DFT results

With rigid-ion Morse (force field), we obtain for the (11-20) surface of MgZnO2 (space group R3m) (6.5 Å film) a surface energy of 1.28 J/m2. When Al2O3 (phase not stated) is measured, the mean surface energy is 0.905 J/m² (polycrystal). With MACE-MPA-0 (machine-learned potential), we obtain for the (100) surface of theta-Al2O3 (space group C2/m) (17.2 Å film) a surface energy of 0.63 J/m2.